Computed values

Within rev-vdW-DF2//r2SCAN+rVV10, the etch step (*O)SiF3 + H2O(g) → *OH + SiF3(OH)(g) (H2O breaking the last Si-O back bond; once the site has reacted with 2 HF) on a-SiO₂ with F at an areal density of 4.1 × 10¹⁴ cm⁻² (at the Si atom initially coordinated to three F at 1.56, 1.57 and 1.57 Å and one O at 1.60 Å, breaking the 1.60 Å bond, 1.45 nm² supercell) (remark: not checked against measurements; one patch of a glass that a learned potential made; one site of one small amorphous model; the surface is metastable, as it has a lower form) is found to have an adsorption energy before reaction (negative if bound) of -0.57 eV, a reaction energy (from the separated reactants to the separated products) of 0.22 eV, a reaction energy (from the separated reactants to the adsorbed products, before desorption) of -0.24 eV and a desorption energy of the gaseous product of 0.47 eV.